{"formula": "Na3POS3", "sg": "Cmc21", "xc": "r²SCAN", "rms vibrational amplitude of Na in the a direction at 298 K [Å]": 0.173, "b-axis RMS displacement of Na at 298 K [Å]": 0.161, "√⟨u_c²⟩ of Na at 298 K [Å]": 0.159, "rms vibrational amplitude of P in the a direction at 298 K [Å]": 0.111, "b-axis RMS displacement of P at 298 K [Å]": 0.109, "√⟨u_c²⟩ of P at 298 K [Å]": 0.103}
{"formula": "TaCo₃Ga₂", "sg": "No. 164", "xc": "GGA-PBEsol", "ρ (I ∥ a) at 300 K [micro-ohm cm]": 68, "resistivity ρc at T = 300 K [micro-ohm cm]": 44}
{"formula": "Nd₃TaO₇", "sg": "No. 20", "case": "absolute temperature 600 K", "xc": "r²SCAN", "intragranular κ_lat along the a axis (grain size 100 nm) [W m⁻¹ K⁻¹]": 1.3, "b-axis lattice thermal conductivity of a single 100 nm grain [W m⁻¹ K⁻¹]": 1.4, "phonon thermal conductivity in the c direction inside one 100 nm grain [W m⁻¹ K⁻¹]": 2.1}
{"formula": "Ca2VO4", "sg": "I-42d", "xc": "r2SCAN+U", "root-mean-square displacement of Ca along one axis at 298 K [Å]": 0.090, "root-mean-square displacement of V along one axis at 298 K [Å]": 0.086, "root-mean-square displacement of O along one axis at 298 K [Å]": 0.098}